Simulation summary

Q: What does r²SCAN+rVV10 give for the (103) surface of Zr2HgH2 (space group I4/mmm)?
A: The surface energy is 1.69 J/m².

Task: estimate the r²SCAN+rVV10 result for Cs2Pd7Sb2 (space group P321, no. 150).
Answer: density 6.71 g/cm³, cohesive energy 3.80 eV/atom and states at Fermi level 0.426 per eV per atom